First-principles data

With DFT-r2SCAN, we obtain for ScHf2TiP4 (P2/m) a states at the Fermi level of 0.36 per eV per atom. Calculations on HfPd2Al5 (I4/mmm) with DFT-r2SCAN yield a states at the Fermi level of 0.19 per eV per atom. Calculations on Ta5Ni4P4 (I4/m) with DFT-r2SCAN yield a states at the Fermi level of 0.35 per eV per atom. With r2SCAN+rVV10, we obtain for Rb2CuTe2 (C2/m) a states at the Fermi level of 0.30 per eV per atom. With DFT-r2SCAN, we obtain for WRhPd (Cmcm) a states at the Fermi level of 0.59 per eV per atom. Calculations on Mg2Cu3Ga4 (Fmmm) with DFT-r2SCAN yield a states at the Fermi level of 0.35 per eV per atom. With DFT-r2SCAN, we obtain for AuCu3-type USn3 a states at the Fermi level of 0.75 per eV per atom. Calculations on ThBi2 (P4/nmm) with r2SCAN+rVV10 yield a states at the Fermi level of 0.35 per eV per atom. With DFT-r2SCAN, we obtain for GdRuIrSi2 (I-4m2) a states at the Fermi level of 0.31 per eV per atom. With DFT-r2SCAN, we obtain for SrPdP (I41md) a states at the Fermi level of 0.40 per eV per atom. Calculations on Ni2PtAl3 (P-3m1) with DFT-r2SCAN yield a states at the Fermi level of 0.38 per eV per atom. Calculations on Sr3Ag8Al3 (C2/m) with DFT-r2SCAN yield a states at the Fermi level of 0.42 per eV per atom.